{"formula": "Zn3MgSe3Te", "sg": "#8", "xc": "PBEsol+D3", "mixing enthalpy with respect to Cm Zn4Se3Te and Cm Mg4Se3Te [meV/atom]": 10.87}